Relaxed structures from a DFT study of N on O's site near the interface of Al2O3 on GaN(0001)

They can include metastable forms and reference structures, such as a clean host or a free molecule. Learned potentials proposed many of the starting structures, and made any amorphous part.

A periodic cell (Al52Ga75H4N76O78, charge +1), relaxed in r2SCAN:
285
Lattice="11.4785 0 0 -0.4415 11.47 0 -0.3313 -0.3754 23.6772" pbc="T T T"
N 7.852 5.5 0.041
N 0.787 10.094 0.044
N 8.736 2.458 0.12
N 2.519 4.023 0.08
N 10.946 4.793 0.124
N 6.53 0.175 0.237
N 0.33 1.693 0.199
N 4.736 6.272 0.167
N 6.949 8.557 0.157
N 3.886 9.369 0.187
N 1.673 7.071 0.262
N 10.033 7.838 0.313
N 9.146 10.894 0.303
Ga 5.15 1.489 0.673
Ga 2.15 2.211 0.704
Ga 7.351 3.741 0.68
Ga 10.471 3.016 0.774
Ga 4.304 4.476 0.756
Ga 1.214 5.251 0.807
Ga 9.568 6.005 0.812
Ga 6.545 6.75 0.776
Ga 3.47 7.577 0.828
Ga 0.333 8.364 0.846
Ga 5.653 9.83 0.828
Ga 2.534 10.636 0.752
Ga 10.962 11.342 0.81
Ga 8.29 0.736 0.863
Ga 8.67 9.087 0.9
N 5.181 1.439 2.666
N 2.109 2.204 2.678
N 10.503 2.972 2.727
N 7.395 3.728 2.681
N 4.304 4.49 2.721
N 6.527 6.783 2.74
N 2.537 10.62 2.718
N 8.285 0.689 2.79
N 1.225 5.265 2.752
N 9.611 6.012 2.765
N 3.434 7.561 2.767
N 0.351 8.329 2.782
N 8.718 9.086 2.822
N 5.643 9.85 2.767
N 10.953 11.371 2.753
Ga 3.427 0.935 3.345
Ga 5.638 3.212 3.329
Ga 6.503 0.181 3.37
Ga 0.352 1.696 3.364
Ga 8.729 2.483 3.372
Ga 2.544 3.977 3.365
Ga 10.943 4.747 3.396
Ga 7.839 5.496 3.367
Ga 4.76 6.271 3.368
Ga 1.67 7.042 3.404
Ga 10.057 7.8 3.402
Ga 6.951 8.564 3.412
Ga 3.865 9.355 3.379
Ga 0.794 10.108 3.416
Ga 9.178 10.878 3.405
N 6.52 0.166 5.324
N 3.422 0.923 5.31
N 0.349 1.68 5.327
N 8.749 2.459 5.329
N 5.645 3.21 5.293
N 2.538 3.974 5.329
N 7.855 5.505 5.326
N 4.762 6.278 5.33
N 3.869 9.345 5.336
N 10.954 4.739 5.355
N 1.669 7.032 5.357
N 10.069 7.796 5.358
N 6.969 8.573 5.361
N 0.788 10.089 5.365
N 9.19 10.861 5.356
Ga 5.186 1.433 5.941
Ga 7.409 3.719 5.942
Ga 4.315 4.479 5.923
Ga 8.297 0.668 5.951
Ga 2.104 2.191 5.976
Ga 10.516 2.954 5.986
Ga 1.233 5.254 6.008
Ga 9.623 6.011 5.974
Ga 6.537 6.782 5.959
Ga 3.433 7.558 5.961
Ga 0.352 8.303 6.01
Ga 8.748 9.074 5.987
Ga 5.637 9.854 5.964
Ga 2.547 10.616 5.986
Ga -0.526 11.372 5.998
N 8.311 0.648 7.902
N 5.178 1.425 7.89
N 2.099 2.184 7.942
N 7.418 3.707 7.895
N 4.315 4.476 7.873
N 9.63 6.001 7.93
N 6.554 6.789 7.919
N 3.439 7.561 7.922
N 8.766 9.059 7.95
N 5.639 9.857 7.922
N 2.539 10.604 7.946
N -0.069 -0.12 7.958
N 10.533 2.941 7.953
N 1.237 5.257 7.993
N 0.364 8.281 7.977
Ga 6.532 0.187 8.522
Ga 8.75 2.428 8.529
Ga 5.642 3.204 8.493
Ga 7.871 5.483 8.529
Ga 4.767 6.263 8.457
Ga 6.979 8.599 8.534
Ga 3.424 0.916 8.575
Ga 0.355 1.646 8.629
Ga 2.572 3.958 8.561
Ga 10.93 4.735 8.604
Ga 1.708 7.044 8.632
Ga 10.079 7.764 8.611
Ga 3.873 9.347 8.557
Ga 0.79 10.058 8.627
Ga 9.198 10.854 8.575
N 5.639 3.205 10.432
N 4.801 6.25 10.384
N 6.525 0.238 10.459
N 3.403 0.912 10.535
N 8.754 2.424 10.466
N 2.606 3.951 10.53
N 7.857 5.466 10.495
N 6.963 8.632 10.511
N 3.87 9.368 10.53
N 9.208 10.843 10.522
N 0.349 1.603 10.631
N 10.915 4.734 10.587
N 10.088 7.729 10.578
N 0.793 9.988 10.595
N 1.796 7.036 10.664
Ga 6.551 6.782 10.929
Ga 5.17 1.464 11.108
Ga 10.483 2.906 11.124
Ga 7.4 3.665 11.053
Ga 4.386 4.5 11.059
Ga 1.267 5.22 11.089
Ga 3.651 7.567 11.129
Ga 8.772 9.074 11.11
Ga 5.627 9.964 11.078
Ga 8.302 0.649 11.172
Ga 2.113 2.192 11.222
Ga 2.514 10.607 11.196
Ga 9.554 5.991 11.29
Ga 0.366 8.206 11.321
Ga -0.53 11.241 11.284
H 8.338 0.582 12.706
O 6.394 7.052 12.799
O 7.285 3.238 12.865
O 4.87 4.673 12.895
O 1.108 5.058 12.9
O 5.265 10.427 12.878
O 4.831 1.723 12.966
N 4.918 7.531 12.957
O 8.9 8.906 12.956
O 1.803 2.478 13.06
O 10.353 2.948 13.053
O 8.889 6.088 13.119
O -0.368 10.66 13.091
O 2.448 10.931 13.057
O 0.154 7.822 13.216
Al 8.039 7.577 13.727
Al 5.596 3.196 13.754
Al 0.422 3.631 13.752
Al 4.448 0.047 13.856
Al 8.714 2.852 13.871
Al 4.348 6.036 13.932
Al 5.263 9.057 13.945
Al 0.894 6.405 14.113
Al 10.478 9.134 14.069
Al 1.032 11.097 14.243
O 2.692 6.476 14.339
Al 2.726 2.489 14.589
O 11.062 5.099 14.693
O 8.641 1.307 14.779
O 6.802 8.59 14.836
Al 9.328 5.682 14.897
O 4.079 3.591 14.963
O 4.094 9.622 15.045
O 5.579 0.515 15.121
O 3.14 0.835 15.139
O 9.546 7.605 15.07
O 0.425 0.784 15.173
O 8.876 3.992 15.161
O 0.675 9.62 15.206
O 9.39 10.22 15.243
O 6.588 2.979 15.263
Al 10.143 0.485 15.377
O 1.262 3.217 15.372
O 7.495 5.97 15.63
O 4.838 6.409 15.597
Al 7.056 1.203 15.675
Al 7.902 9.617 15.966
O 0.998 6.457 16.101
Al 2.828 6.572 16.17
Al 6.38 7.244 16.23
Al 7.424 4.224 16.296
Al 0.004 5.034 16.462
Al 4.551 0.934 16.569
O 7.226 11.068 16.611
Al 0.597 2.002 16.657
Al 4.357 4.06 16.686
Al 4.022 9.301 16.74
O 10.315 1.493 16.817
O 2.62 8.225 16.839
Al 0.999 9.065 16.831
O 9.9 5.819 16.902
Al 9.574 7.564 17.003
O 7.913 8.22 17.051
O 6.206 1.497 17.294
O 3.839 2.449 17.288
O 3.142 5.23 17.347
O 5.938 4.541 17.406
O 5.311 8.197 17.377
O 10.801 8.788 17.4
O 0.04 3.62 17.523
O 3.967 10.871 17.545
O 8.525 3.86 17.752
Al 9.554 2.483 18.036
Al 7.157 0.368 18.142
O 1.526 1.387 18.061
O 1.523 9.857 18.425
Al 9.075 5.351 18.703
O 8.518 1.202 18.772
Al 3.335 2.372 18.988
O 9.642 7.178 18.96
Al 10.286 9.34 19.049
Al 5.03 7.725 19.082
Al 1.539 -0.004 19.169
Al 5.878 4.661 19.234
O -0.634 11.046 19.236
O 2.138 3.699 19.344
Al 2.871 5.371 19.271
O 1.57 6.667 19.322
O 8.683 10.105 19.312
O 5.914 10.804 19.311
Al 0.315 3.507 19.396
O 4.603 6.041 19.357
O 3.706 8.86 19.43
Al 4.094 10.705 19.431
O 10.59 2.212 19.485
O 10.681 4.96 19.504
O 3.368 0.647 19.628
Al 1.894 8.466 19.617
Al 9.884 0.526 19.69
O 4.822 3.274 19.695
O 7.537 5.203 19.714
Al -0.259 6.686 19.833
O 6.48 8.091 19.939
Al 7.128 9.671 19.874
O 0.061 8.52 20.058
O 1.551 -0.279 21.119
O 0.533 3.641 21.314
O 3 5.2 21.268
O 3.943 10.642 21.347
O 9.329 0.632 21.413
O 6.726 2.092 21.357
O 2.002 8.64 21.446
O 5.781 4.804 21.513
O 3.391 2.318 21.566
Al 5.234 2.949 21.57
O 8.953 3.859 21.59
O 10.767 6.346 21.574
O 7.255 9.751 21.638
Al 3.124 0.488 21.686
Al 7.593 5.139 21.653
O 8.01 6.93 21.733
O 4.804 7.659 21.731
O 10.021 9.276 21.767
Al 0.451 9.601 21.774
Al 8.341 2.139 21.912
Al 2.231 3.688 21.861
Al 10.597 4.532 21.912
Al 6.615 8.071 21.899
Al 4.441 5.915 21.981
Al 3.624 9.009 22.009
Al 9.609 7.544 22.17
Al 8.762 10.487 22.165
H 6.238 -0.227 22.893
H -0.022 1.295 22.855
H 1.339 6.722 22.919
N 3.076 0.522 23.656
N 5.255 2.874 23.655

A periodic cell (Al52Ga75H4N76O78, charge -1), relaxed in r2SCAN:
285
Lattice="11.4785 0 0 -0.4415 11.47 0 -0.3313 -0.3754 23.6772" pbc="T T T"
N 7.872 5.51 0.041
N 0.802 10.106 0.026
N 8.745 2.466 0.098
N 2.531 4.017 0.092
N 10.959 4.809 0.078
N 6.975 8.555 0.14
N 6.55 0.179 0.224
N 0.345 1.701 0.178
N 4.759 6.28 0.182
N 1.694 7.075 0.231
N 10.063 7.844 0.233
N 3.913 9.377 0.175
N 9.172 10.888 0.263
Ga 5.173 1.496 0.672
Ga 2.165 2.206 0.7
Ga 10.482 3.033 0.732
Ga 7.366 3.749 0.669
Ga 2.554 10.639 0.732
Ga 8.315 0.736 0.828
Ga 4.32 4.479 0.75
Ga 1.22 5.256 0.776
Ga 9.59 6.02 0.769
Ga 6.568 6.755 0.77
Ga 3.486 7.586 0.805
Ga 0.348 8.368 0.802
Ga 5.68 9.831 0.809
Ga 10.975 11.351 0.783
Ga 8.702 9.08 0.852
N 5.191 1.441 2.664
N 2.113 2.203 2.669
N 10.504 2.977 2.694
N 7.402 3.729 2.674
N 4.311 4.491 2.715
N 1.226 5.267 2.725
N 9.615 6.021 2.73
N 6.534 6.787 2.73
N 3.438 7.565 2.745
N 0.353 8.335 2.744
N 5.653 9.854 2.749
N 2.544 10.625 2.699
N 10.954 11.38 2.727
N 8.293 0.69 2.76
N 8.727 9.089 2.782
Ga 3.434 0.938 3.333
Ga 0.351 1.703 3.343
Ga 5.645 3.215 3.327
Ga 2.547 3.979 3.344
Ga 7.846 5.499 3.35
Ga 4.765 6.274 3.349
Ga 6.514 0.183 3.356
Ga 8.734 2.482 3.354
Ga 10.94 4.751 3.363
Ga 1.67 7.046 3.371
Ga 10.058 7.804 3.37
Ga 6.961 8.567 3.391
Ga 3.872 9.359 3.357
Ga 0.796 10.115 3.381
Ga 9.18 10.88 3.381
N 6.516 0.166 5.308
N 3.42 0.929 5.293
N 0.34 1.688 5.302
N 8.74 2.454 5.314
N 5.641 3.209 5.29
N 2.536 3.973 5.303
N 10.934 4.736 5.318
N 7.845 5.504 5.308
N 4.757 6.278 5.306
N 1.655 7.034 5.319
N 10.05 7.799 5.321
N 6.96 8.574 5.336
N 3.863 9.349 5.309
N 0.777 10.103 5.325
N 9.177 10.867 5.333
Ga 5.183 1.429 5.942
Ga 7.406 3.719 5.941
Ga 4.309 4.483 5.915
Ga 6.527 6.784 5.95
Ga 3.425 7.557 5.93
Ga 11.381 -0.088 5.977
Ga 8.283 0.668 5.957
Ga 2.096 2.192 5.962
Ga 10.504 2.954 5.975
Ga 1.216 5.246 5.962
Ga 9.61 6.011 5.951
Ga 0.333 8.316 5.957
Ga 8.733 9.079 5.969
Ga 5.63 9.853 5.951
Ga 2.539 10.621 5.958
N -0.096 -0.1 7.931
N 8.277 0.646 7.911
N 5.169 1.413 7.89
N 2.081 2.185 7.922
N 10.509 2.936 7.938
N 7.41 3.704 7.892
N 4.304 4.478 7.862
N 1.203 5.233 7.921
N 9.605 5.997 7.899
N 6.533 6.79 7.904
N 3.412 7.555 7.873
N 0.321 8.307 7.9
N 8.734 9.069 7.922
N 5.619 9.849 7.899
N 2.521 10.617 7.904
Ga 5.63 3.196 8.488
Ga 2.55 3.963 8.536
Ga 7.847 5.488 8.536
Ga 4.743 6.274 8.467
Ga 1.646 7.035 8.52
Ga 6.953 8.599 8.541
Ga 3.844 9.344 8.528
Ga 6.502 0.158 8.562
Ga 3.404 0.921 8.574
Ga 0.338 1.657 8.637
Ga 8.737 2.421 8.552
Ga 10.903 4.731 8.585
Ga 10.049 7.769 8.564
Ga 0.771 10.076 8.578
Ga 9.179 10.857 8.571
N 5.627 3.187 10.417
N 4.746 6.281 10.394
N 6.478 0.17 10.513
N 3.376 0.931 10.527
N 8.747 2.405 10.491
N 2.577 3.966 10.495
N 7.826 5.473 10.491
N 1.635 7.015 10.454
N 10.039 7.736 10.507
N 6.94 8.633 10.508
N 3.81 9.352 10.46
N 0.768 10.03 10.524
N 9.193 10.85 10.51
N 0.336 1.623 10.638
N 10.875 4.728 10.559
Ga 4.365 4.497 11.023
Ga 1.212 5.225 11.035
Ga 6.511 6.801 10.968
Ga 5.148 1.447 11.126
Ga 7.388 3.665 11.057
Ga 3.406 7.552 11.051
Ga 8.755 9.079 11.1
Ga 8.269 0.623 11.196
Ga 2.098 2.22 11.249
Ga 10.48 2.923 11.184
Ga 0.316 8.249 11.183
Ga 5.549 9.879 11.157
Ga 2.493 10.611 11.176
Ga 9.539 6.008 11.279
Ga -0.542 11.256 11.281
H 8.291 0.488 12.726
O 4.972 4.616 12.838
O 6.416 7.018 12.813
O 7.332 3.22 12.854
O 1.191 5.255 12.874
N 3.448 7.353 12.918
O 8.996 8.845 12.912
O 4.994 10.024 12.945
O 4.889 1.648 12.977
O 2.411 10.964 13.028
O 1.86 2.627 13.065
O 10.437 3.112 13.091
O 9.002 6.143 13.108
O 0.372 7.999 13.06
O -0.362 10.706 13.074
Al 4.9 6.25 13.479
Al 1.704 6.847 13.58
Al 7.95 7.601 13.649
Al 5.631 3.143 13.762
Al 4.444 -0.107 13.929
Al 8.778 2.936 13.878
Al 0.529 3.891 13.902
Al 4.407 8.628 13.937
Al 10.534 9.096 14.054
Al 1.029 11.1 14.227
Al 2.771 2.475 14.588
O 8.723 1.372 14.748
Al 9.458 5.777 14.846
O 7.026 8.702 14.781
O 4.153 3.545 14.958
O -0.347 5.079 14.959
O 4.981 7.179 14.976
O 5.65 0.434 15.104
O 3.194 0.823 15.136
O 8.849 4.121 15.114
O 2.094 6.351 15.142
O 9.757 7.624 15.121
O 3.761 9.707 15.117
O 0.471 0.796 15.18
O 6.653 2.961 15.246
O 0.707 9.646 15.23
O 9.475 10.253 15.171
Al 10.186 0.499 15.357
O 1.37 3.171 15.446
O 7.372 6.049 15.544
Al 7.109 1.206 15.644
Al 7.986 9.687 15.89
Al 6.448 7.498 16.049
Al 7.429 4.311 16.237
Al 4.59 0.896 16.538
O 7.352 11.149 16.59
Al 0.614 1.99 16.656
Al 4.293 4.025 16.677
Al -0.264 5.042 16.699
Al 2.178 6.491 16.801
Al 3.895 9.24 16.786
O 10.345 1.39 16.866
O 9.604 5.842 16.945
Al 0.923 9.279 16.927
Al 9.591 7.637 17.02
O 2.429 8.233 17.102
O 7.945 8.332 17.053
O 6.202 1.482 17.266
O 3.834 2.41 17.274
O 5.887 4.572 17.315
O 5.255 8.156 17.323
O 10.737 8.959 17.432
O -0.117 3.509 17.55
O 3.205 5.217 17.498
O 0.569 6.32 17.522
O 3.978 10.851 17.547
O 8.477 3.816 17.741
Al 9.6 2.491 18.026
Al 7.198 0.393 18.111
O 1.525 1.445 18.139
O 1.564 10.001 18.492
Al 9.023 5.371 18.69
O 8.517 1.239 18.796
Al 3.282 2.359 18.944
O 9.676 7.236 18.975
Al 5.074 7.721 19.042
Al 5.889 4.662 19.131
Al 10.268 9.31 19.134
Al 1.52 0.058 19.264
O 5.936 10.84 19.288
Al 0.305 3.467 19.416
O 2.123 3.691 19.385
Al 2.996 5.309 19.429
O 4.698 6.05 19.431
O 3.782 8.893 19.444
O 8.684 10.149 19.356
Al 4.12 10.738 19.409
O -0.625 11.033 19.36
O 10.584 2.187 19.541
O 10.648 4.923 19.494
Al -0.093 6.644 19.574
O 1.845 6.677 19.587
Al 1.979 8.493 19.606
Al 9.867 0.521 19.693
O 3.401 0.679 19.66
O 4.785 3.336 19.668
O 7.512 5.208 19.696
O 6.507 8.11 19.919
Al 7.123 9.7 19.864
O 0.16 8.48 19.966
O 1.576 -0.204 21.176
O 6.72 2.106 21.342
O 0.546 3.623 21.329
O 3.094 5.116 21.339
O 9.316 0.637 21.424
O 2.046 8.742 21.444
O 4.005 10.675 21.353
O 10.851 6.349 21.478
O 3.435 2.323 21.603
Al 5.238 2.982 21.552
O 8.956 3.871 21.575
O 5.818 4.79 21.577
Al 7.604 5.137 21.636
O 7.266 9.749 21.635
Al 3.183 0.506 21.69
O 8.046 6.922 21.704
O 4.84 7.665 21.746
O 10.07 9.277 21.678
Al 10.614 4.571 21.837
Al 0.496 9.638 21.751
Al 8.343 2.148 21.882
Al 2.242 3.653 21.88
Al 6.651 8.066 21.873
Al 4.501 5.918 21.998
Al 3.676 9.036 21.991
Al 9.684 7.517 22.062
Al 8.789 10.476 22.12
H 0.005 1.304 22.834
H 6.242 -0.22 22.879
H 1.348 6.72 22.886
N 3.104 0.528 23.664
N 5.273 2.879 23.668

A periodic cell (Al52Ga75H4N76O78, charge +1), relaxed in HSE06:
285
Lattice="11.4785 0 0 -0.4415 11.47 0 -0.3313 -0.3754 23.6772" pbc="T T T"
N 8.735 2.457 0.132
N 2.522 4.026 0.091
N 10.951 4.794 0.103
N 7.849 5.498 0.056
N 0.79 10.1 0.058
N 6.526 0.173 0.246
N 0.329 1.695 0.208
N 4.73 6.279 0.175
N 6.944 8.558 0.151
N 3.878 9.366 0.178
N 1.665 7.073 0.269
N 10.031 7.839 0.308
N 9.146 10.895 0.297
Ga 5.149 1.49 0.688
Ga 2.149 2.213 0.713
Ga 7.346 3.738 0.695
Ga 10.471 3.022 0.775
Ga 4.304 4.481 0.767
Ga 1.209 5.251 0.811
Ga 9.572 6.002 0.805
Ga 6.538 6.753 0.78
Ga 3.461 7.578 0.835
Ga 5.645 9.827 0.828
Ga 2.536 10.638 0.758
Ga 10.957 11.347 0.819
Ga 8.287 0.731 0.868
Ga 0.328 8.365 0.853
Ga 8.666 9.087 0.895
N 5.17 1.438 2.679
N 2.1 2.203 2.686
N 10.49 2.974 2.729
N 7.382 3.726 2.693
N 4.294 4.49 2.73
N 6.514 6.782 2.743
N 2.528 10.619 2.721
N 8.273 0.686 2.794
N 1.212 5.261 2.756
N 9.598 6.01 2.761
N 3.421 7.559 2.772
N 0.337 8.328 2.787
N 8.703 9.084 2.819
N 5.629 9.846 2.768
N 10.94 11.371 2.758
Ga 5.624 3.212 3.345
Ga 6.49 0.174 3.376
Ga 3.416 0.932 3.353
Ga 0.339 1.697 3.368
Ga 8.716 2.481 3.378
Ga 2.534 3.977 3.374
Ga 10.927 4.747 3.401
Ga 7.826 5.497 3.375
Ga 4.748 6.27 3.377
Ga 1.656 7.039 3.41
Ga 10.04 7.796 3.403
Ga 6.936 8.56 3.419
Ga 3.853 9.351 3.388
Ga 0.782 10.107 3.417
Ga 9.164 10.874 3.409
N 6.498 0.157 5.329
N 3.403 0.916 5.315
N 0.328 1.68 5.329
N 8.726 2.456 5.337
N 5.623 3.21 5.31
N 2.524 3.972 5.338
N 7.828 5.505 5.335
N 4.741 6.275 5.336
N 3.847 9.336 5.342
N 10.926 4.737 5.358
N 1.646 7.027 5.362
N 10.04 7.79 5.359
N 6.942 8.564 5.368
N 0.767 10.088 5.362
N 9.166 10.857 5.357
Ga 5.167 1.428 5.947
Ga 4.298 4.486 5.948
Ga 8.273 0.663 5.956
Ga 2.086 2.186 5.977
Ga 10.493 2.951 5.991
Ga 7.389 3.719 5.957
Ga 1.207 5.246 6.006
Ga 9.593 6.004 5.986
Ga 6.507 6.775 5.982
Ga 3.413 7.548 5.974
Ga 0.323 8.303 6.001
Ga 8.719 9.07 5.989
Ga 5.612 9.845 5.978
Ga 2.527 10.607 5.989
Ga 10.93 11.369 5.994
N 8.277 0.642 7.906
N 5.154 1.417 7.895
N 2.078 2.176 7.94
N 7.393 3.708 7.91
N 4.297 4.489 7.905
N 9.588 5.988 7.945
N 6.508 6.779 7.947
N 3.403 7.544 7.931
N 8.723 9.057 7.948
N 5.603 9.84 7.936
N 2.512 10.592 7.945
N -0.099 -0.122 7.952
N 10.505 2.937 7.959
N 1.202 5.24 7.985
N 0.318 8.284 7.96
Ga 6.501 0.17 8.53
Ga 8.721 2.421 8.533
Ga 5.618 3.194 8.501
Ga 4.727 6.277 8.54
Ga 3.399 0.903 8.572
Ga 0.331 1.641 8.621
Ga 2.548 3.951 8.554
Ga 10.899 4.729 8.612
Ga 7.824 5.484 8.569
Ga 1.654 7.037 8.602
Ga 10.034 7.762 8.598
Ga 6.944 8.583 8.552
Ga 3.833 9.324 8.579
Ga 0.76 10.057 8.616
Ga 9.168 10.85 8.571
N 5.617 3.184 10.435
N 6.489 0.203 10.469
N 3.376 0.894 10.53
N 8.728 2.413 10.466
N 2.588 3.94 10.52
N 7.788 5.474 10.544
N 4.727 6.293 10.505
N 6.928 8.615 10.528
N 3.812 9.321 10.538
N 9.182 10.841 10.515
N 0.329 1.599 10.619
N 10.887 4.727 10.613
N 1.665 7.021 10.587
N 10.017 7.727 10.554
N 0.761 9.992 10.583
Ga 6.497 6.812 11.044
Ga 5.144 1.437 11.107
Ga 10.458 2.89 11.118
Ga 7.373 3.648 11.072
Ga 4.369 4.484 11.063
Ga 1.245 5.211 11.064
Ga 8.73 9.08 11.107
Ga 5.577 9.923 11.07
Ga 8.267 0.635 11.172
Ga 2.097 2.177 11.201
Ga 3.415 7.551 11.23
Ga 2.491 10.59 11.203
Ga 9.513 5.992 11.297
Ga 0.285 8.214 11.259
Ga -0.556 11.243 11.273
H 8.317 0.546 12.71
O 7.334 3.163 12.871
O 5.055 4.59 12.874
O 1.364 5.096 12.902
O 8.886 8.924 12.945
O 5.226 10.208 12.881
O 4.865 1.632 12.962
O 1.827 2.471 13.049
O 10.41 2.949 13.04
O 6.397 7.144 12.97
O 8.928 6.097 13.127
O 0.111 7.847 13.145
O -0.374 10.689 13.089
O 2.455 10.902 13.069
N 3.808 7.439 13.178
Al 0.5 3.674 13.686
Al 5.049 6.136 13.656
Al 8.064 7.582 13.74
Al 5.645 3.076 13.768
Al 4.491 -0.105 13.904
Al 8.774 2.863 13.874
Al 5.116 8.793 13.904
Al 0.987 6.492 13.979
Al 10.458 9.15 14.041
O 2.747 7.141 14.138
Al 1.041 11.084 14.23
O -0.355 5.113 14.521
Al 2.755 2.443 14.575
O 8.694 1.321 14.78
O 4.135 3.5 14.947
Al 9.444 5.705 14.882
O 6.781 8.608 14.879
O 9.539 7.656 15.039
O 5.622 0.533 15.106
O 8.922 4.027 15.142
O 4.15 9.652 15.068
O 0.478 0.788 15.188
O 3.167 0.801 15.161
O 0.674 9.616 15.192
O 9.415 10.245 15.232
O 6.654 2.978 15.277
Al 10.189 0.499 15.366
O 1.281 3.248 15.353
O 4.907 6.535 15.395
Al 7.105 1.197 15.678
O 7.532 5.996 15.673
O 1.303 6.259 15.792
Al 7.922 9.632 15.932
Al 3.043 6.648 16.006
Al 6.466 7.32 16.238
Al 7.481 4.254 16.278
Al 0.185 4.949 16.275
Al 4.586 0.929 16.554
O 7.276 11.085 16.613
Al 0.637 2.007 16.661
Al 4.401 4.011 16.657
O 10.143 5.853 16.706
O 10.36 1.506 16.809
O 2.627 8.227 16.819
Al 1.03 9.108 16.815
Al 4.04 9.313 16.754
Al 9.608 7.518 16.982
O 7.96 8.252 17.053
O 6.231 1.487 17.29
O 3.867 2.433 17.293
O 3.283 5.297 17.255
O 5.97 4.533 17.384
O 5.301 8.152 17.374
O 10.84 8.755 17.39
O 0.098 3.637 17.495
O 3.995 10.876 17.559
O 8.598 3.919 17.736
Al 9.607 2.513 18.009
Al 7.193 0.374 18.139
O 1.561 1.422 18.088
O 1.523 9.876 18.419
O 8.55 1.234 18.751
Al 9.061 5.296 18.815
O 9.624 7.045 18.872
Al 3.355 2.378 18.986
Al 10.355 9.426 18.992
Al 5.034 7.721 19.094
Al 1.58 0.022 19.182
Al 5.877 4.647 19.211
Al 2.899 5.398 19.204
O -0.602 11.106 19.22
O 2.18 3.741 19.284
O 1.576 6.67 19.28
O 8.732 10.108 19.308
O 5.953 10.799 19.306
Al 0.365 3.513 19.365
O 4.624 6.035 19.36
O 3.707 8.863 19.42
Al 4.125 10.708 19.438
O 10.62 2.237 19.466
O 10.691 4.919 19.546
O 3.389 0.649 19.636
Al 1.884 8.467 19.596
Al 9.905 0.569 19.688
O 4.842 3.269 19.697
O 7.518 5.152 19.756
Al -0.265 6.672 19.789
O 6.491 8.095 19.933
Al 7.173 9.66 19.858
O 0.033 8.501 20.002
O 1.563 -0.275 21.122
O 0.572 3.635 21.296
O 3.003 5.208 21.267
O 3.948 10.637 21.345
O 9.339 0.642 21.407
O 6.73 2.102 21.377
O 1.984 8.648 21.422
O 10.768 6.356 21.544
O 3.398 2.326 21.563
Al 5.24 2.961 21.585
O 8.96 3.857 21.6
O 5.772 4.8 21.554
O 7.292 9.737 21.623
Al 3.137 0.492 21.693
Al 7.581 5.125 21.695
O 8.015 6.922 21.731
O 4.804 7.661 21.718
O 10.054 9.282 21.776
Al 0.459 9.617 21.797
Al 8.342 2.144 21.928
Al 2.25 3.703 21.877
Al 10.618 4.531 21.872
Al 6.622 8.071 21.895
Al 4.436 5.915 21.988
Al 3.614 9.004 21.999
Al 9.618 7.544 22.165
Al 8.784 10.49 22.158
H 6.231 -0.224 22.904
H -0.022 1.3 22.866
H 1.328 6.721 22.928
N 3.078 0.526 23.661
N 5.252 2.873 23.673
